Calculations on free carriers (electrons) in Ta2FePtSn2 in I-42d, #122 with HSE06+SOC yield a peak thermoelectric power factor per relaxation time at 600 K for a thermopower magnitude of 100 μV/K or more of 20 ×10¹⁰ W/(m K² s).
Calculations on holes in the valence band of AlTaS4 in P2/m, #10 with r2SCAN+SOC (remark: The undoped crystal's own electrons and holes change the coefficient by 10 μV/K or more up to 10¹⁸ per cm³ at 300 K, up to 10²⁰ at 600 K and up to 10²⁰ at 900 K, and the second set's often at heavier doping and lower temperature too. Those values, of which some even have their sign reversed, hang on the gap, and on giving electrons and holes the same relaxation time. r2SCAN usually makes a gap too narrow. HSE06 gives these bands a gap of 0.55 eV) yield a peak thermoelectric power factor per relaxation time at room temperature for a thermopower magnitude of 100 μV/K or more of 12 ×10¹⁰ W/(m K² s).
Calculations on holes in the valence band of Rb2Pt3S4 in Fmmm, #69 with HSE06+SOC yield a maximum power factor per unit relaxation time (PF/τ) at room temperature of 4.8 ×10¹⁰ W/(m K² s), a maximum power factor per unit relaxation time (PF/τ) at 600 K of 11 ×10¹⁰ W/(m K² s) and a maximum power factor per unit relaxation time (PF/τ) at 900 K of 14 ×10¹⁰ W/(m K² s).
Calculations on electrons in YAG (Y3Al5O12) in Ia-3d with HSE06 yield a maximum power factor per unit relaxation time (PF/τ) at room temperature of 4.1 ×10¹⁰ W/(m K² s), a maximum power factor per unit relaxation time (PF/τ) at 600 K of 12 ×10¹⁰ W/(m K² s) and a maximum power factor per unit relaxation time (PF/τ) at 900 K of 16 ×10¹⁰ W/(m K² s).
With HSE06+SOC, we obtain for holes in the valence band of Ca2GaAlO5 in Ima2, #46 a maximum power factor per unit relaxation time (PF/τ) at room temperature of 8.2 ×10¹⁰ W/(m K² s), a maximum power factor per unit relaxation time (PF/τ) at 600 K of 16 ×10¹⁰ W/(m K² s) and a maximum power factor per unit relaxation time (PF/τ) at 900 K of 24 ×10¹⁰ W/(m K² s).
Calculations on holes in the valence band of GaRhF6 in R-3, #148 with HSE06+SOC (remark: The holes are so heavy that they may hop rather than move in bands, which the calculation assumes) yield a maximum power factor per unit relaxation time (PF/τ) at room temperature of 6.9 ×10¹⁰ W/(m K² s), a maximum power factor per unit relaxation time (PF/τ) at 600 K of 4.4 ×10¹⁰ W/(m K² s) and a maximum power factor per unit relaxation time (PF/τ) at 900 K of 3.7 ×10¹⁰ W/(m K² s).
Calculations on holes in the valence band of ZrS3 in Cmcm, #63 with r2SCAN+SOC (remark: The undoped crystal's own electrons and holes change the coefficient by 10 μV/K or more up to 10¹⁸ per cm³ at 900 K, and the second set's often at heavier doping and lower temperature too. Those values hang on the gap, and on giving electrons and holes the same relaxation time. r2SCAN usually makes a gap too narrow. HSE06 gives these bands a gap of 1.82 eV) yield a maximum power factor per unit relaxation time (PF/τ) at room temperature of 7.9 ×10¹⁰ W/(m K² s), a maximum power factor per unit relaxation time (PF/τ) at 600 K of 25 ×10¹⁰ W/(m K² s) and a maximum power factor per unit relaxation time (PF/τ) at 900 K of 41 ×10¹⁰ W/(m K² s).
With HSE06+SOC, we obtain for free carriers (electrons) in cubic Sr2MgWO6 a maximum power factor per unit relaxation time (PF/τ) at room temperature of 35 ×10¹⁰ W/(m K² s), a maximum power factor per unit relaxation time (PF/τ) at 600 K of 60 ×10¹⁰ W/(m K² s) and a maximum power factor per unit relaxation time (PF/τ) at 900 K of 72 ×10¹⁰ W/(m K² s).
With HSE06+SOC, we obtain for holes in the valence band of SrPdF6 in R-3, #148 (remark: The holes are so heavy that they may hop rather than move in bands, which the calculation assumes) a maximum power factor per unit relaxation time (PF/τ) at room temperature of 11 ×10¹⁰ W/(m K² s), a maximum power factor per unit relaxation time (PF/τ) at 600 K of 9.4 ×10¹⁰ W/(m K² s) and a maximum power factor per unit relaxation time (PF/τ) at 900 K of 8.8 ×10¹⁰ W/(m K² s).
Calculations on holes in the valence band of Ba4OCl6 in P6_3mc, #186 with HSE06+SOC (remark: The holes are so heavy that they may hop rather than move in bands, which the calculation assumes) yield a maximum power factor per unit relaxation time (PF/τ) at room temperature of 6.0 ×10¹⁰ W/(m K² s), a maximum power factor per unit relaxation time (PF/τ) at 600 K of 5.0 ×10¹⁰ W/(m K² s) and a maximum power factor per unit relaxation time (PF/τ) at 900 K of 3.9 ×10¹⁰ W/(m K² s).
Calculations on free carriers (electrons) in Ba3Sb2P in P-62m, #189 with HSE06+SOC yield a peak thermoelectric power factor per relaxation time at room temperature for a thermopower magnitude of 100 μV/K or more of 15 ×10¹⁰ W/(m K² s).
Calculations on holes in the valence band of Cu2InAlSe4 in I-4, #82 with r2SCAN+SOC (remark: The undoped crystal's own electrons and holes change the coefficient by 10 μV/K or more up to 10¹⁸ per cm³ at 600 K and up to 10¹⁹ at 900 K, and the second set's often at heavier doping and lower temperature too. Those values, of which some even have their sign reversed, hang on the gap, and on giving electrons and holes the same relaxation time. r2SCAN usually makes a gap too narrow. HSE06 gives these bands a gap of 1.42 eV) yield a maximum power factor per unit relaxation time (PF/τ) at room temperature of 17 ×10¹⁰ W/(m K² s), a maximum power factor per unit relaxation time (PF/τ) at 600 K of 45 ×10¹⁰ W/(m K² s) and a maximum power factor per unit relaxation time (PF/τ) at 900 K of 62 ×10¹⁰ W/(m K² s).
With HSE06+SOC, we obtain for holes in the valence band of SnP3 in R-3m, #166 a maximum power factor per unit relaxation time (PF/τ) at room temperature of 0.18 ×10¹⁰ W/(m K² s), a maximum power factor per unit relaxation time (PF/τ) at 600 K of 0.76 ×10¹⁰ W/(m K² s) and a maximum power factor per unit relaxation time (PF/τ) at 900 K of 1.6 ×10¹⁰ W/(m K² s).
With r2SCAN+SOC, we obtain for holes in the valence band of Ag2Ga2TeSe3 in C2, #5 (remark: The undoped crystal's own electrons and holes change the coefficient by 10 μV/K or more up to 10¹⁸ per cm³ at 900 K, and the second set's often at heavier doping and lower temperature too. Those values hang on the gap, and on giving electrons and holes the same relaxation time. r2SCAN usually makes a gap too narrow. HSE06 gives these bands a gap of 1.29 eV) a maximum power factor per unit relaxation time (PF/τ) at room temperature of 8.4 ×10¹⁰ W/(m K² s), a maximum power factor per unit relaxation time (PF/τ) at 600 K of 23 ×10¹⁰ W/(m K² s) and a maximum power factor per unit relaxation time (PF/τ) at 900 K of 35 ×10¹⁰ W/(m K² s).
Calculations on electrons in InSbSe in Pm with r2SCAN+SOC yield a peak thermoelectric power factor per relaxation time at room temperature for a thermopower magnitude of 100 μV/K or more of 2.7 ×10¹⁰ W/(m K² s) and a peak thermoelectric power factor per relaxation time at 600 K for a thermopower magnitude of 100 μV/K or more of 25 ×10¹⁰ W/(m K² s).
With r2SCAN+SOC, we obtain for electrons in half-Heusler YPdBi in F-43m (remark: The undoped crystal's own electrons and holes change the coefficient by 10 μV/K or more up to 10¹⁹ per cm³ at 300 K, up to 10²⁰ at 600 K and up to 10²⁰ at 900 K, and the second set's often at heavier doping and lower temperature too. Those values, of which some even have their sign reversed, hang on the gap, and on giving electrons and holes the same relaxation time. HSE06 gives these bands a gap of 0.12 eV) a maximum power factor per unit relaxation time (PF/τ) at room temperature of 22 ×10¹⁰ W/(m K² s), a maximum power factor per unit relaxation time (PF/τ) at 600 K of 55 ×10¹⁰ W/(m K² s) and a maximum power factor per unit relaxation time (PF/τ) at 900 K of 92 ×10¹⁰ W/(m K² s).
With HSE06+SOC, we obtain for holes in the valence band of Mg2HfZrN4 in P2/m, #10 a maximum power factor per unit relaxation time (PF/τ) at room temperature of 17 ×10¹⁰ W/(m K² s), a maximum power factor per unit relaxation time (PF/τ) at 600 K of 46 ×10¹⁰ W/(m K² s) and a maximum power factor per unit relaxation time (PF/τ) at 900 K of 78 ×10¹⁰ W/(m K² s).
Calculations on free carriers (electrons) in K3Na2LiTeO6 in Cc, #9 with HSE06+SOC yield a maximum power factor per unit relaxation time (PF/τ) at room temperature of 2.8 ×10¹⁰ W/(m K² s), a maximum power factor per unit relaxation time (PF/τ) at 600 K of 7.7 ×10¹⁰ W/(m K² s) and a maximum power factor per unit relaxation time (PF/τ) at 900 K of 14 ×10¹⁰ W/(m K² s).
Calculations on holes in Ga4SbAs3 in P-43m with r2SCAN+SOC (remark: The undoped crystal's own electrons and holes change the coefficient by 10 μV/K or more up to 10¹⁸ per cm³ at 600 K and up to 10¹⁹ at 900 K, and the second set's often at heavier doping and lower temperature too. Those values, of which some even have their sign reversed, hang on the gap, and on giving electrons and holes the same relaxation time. r2SCAN usually makes a gap too narrow. HSE06 gives these bands a gap of 0.69 eV) yield a peak thermoelectric power factor per relaxation time at room temperature for a thermopower magnitude of 100 μV/K or more of 4.9 ×10¹⁰ W/(m K² s), a peak thermoelectric power factor per relaxation time at 600 K for a thermopower magnitude of 100 μV/K or more of 20 ×10¹⁰ W/(m K² s) and a peak thermoelectric power factor per relaxation time at 900 K for a thermopower magnitude of 100 μV/K or more of 45 ×10¹⁰ W/(m K² s).
With HSE06+SOC, we obtain for holes in KB5O6(OH)4·2H2O in Aea2 (remark: The holes are so heavy that they may hop rather than move in bands, which the calculation assumes) a maximum power factor per unit relaxation time (PF/τ) at room temperature of 3.8 ×10¹⁰ W/(m K² s), a maximum power factor per unit relaxation time (PF/τ) at 600 K of 3.3 ×10¹⁰ W/(m K² s) and a maximum power factor per unit relaxation time (PF/τ) at 900 K of 3.2 ×10¹⁰ W/(m K² s).
With HSE06+SOC, we obtain for free carriers (electrons) in MgMoO4 in I4_1/amd, #141 a maximum power factor per unit relaxation time (PF/τ) at room temperature of 8.0 ×10¹⁰ W/(m K² s), a maximum power factor per unit relaxation time (PF/τ) at 600 K of 22 ×10¹⁰ W/(m K² s) and a maximum power factor per unit relaxation time (PF/τ) at 900 K of 31 ×10¹⁰ W/(m K² s).
Calculations on free carriers (electrons) in CuMg2GaS4 in I-42m, #121 with HSE06+SOC yield a peak thermoelectric power factor per relaxation time at 600 K for a thermopower magnitude of 100 μV/K or more of 5.4 ×10¹⁰ W/(m K² s) and a peak thermoelectric power factor per relaxation time at 900 K for a thermopower magnitude of 100 μV/K or more of 11 ×10¹⁰ W/(m K² s).
Calculations on free carriers (electrons) in Mg2TiTa2N6 in C2/m, #12 with r2SCAN+SOC (remark: The undoped crystal's own electrons and holes change the coefficient by 10 μV/K or more up to 10¹⁸ per cm³ at 900 K, and the second set's often at heavier doping and lower temperature too. Those values hang on the gap, and on giving electrons and holes the same relaxation time. r2SCAN usually makes a gap too narrow. HSE06 gives these bands a gap of 1.65 eV) yield a maximum power factor per unit relaxation time (PF/τ) at room temperature of 11 ×10¹⁰ W/(m K² s), a maximum power factor per unit relaxation time (PF/τ) at 600 K of 34 ×10¹⁰ W/(m K² s) and a maximum power factor per unit relaxation time (PF/τ) at 900 K of 58 ×10¹⁰ W/(m K² s).
Calculations on free carriers (electrons) in pyrochlore Tb2Ti2O7 with HSE06 yield a maximum power factor per unit relaxation time (PF/τ) at room temperature of 10 ×10¹⁰ W/(m K² s), a maximum power factor per unit relaxation time (PF/τ) at 600 K of 28 ×10¹⁰ W/(m K² s) and a maximum power factor per unit relaxation time (PF/τ) at 900 K of 38 ×10¹⁰ W/(m K² s).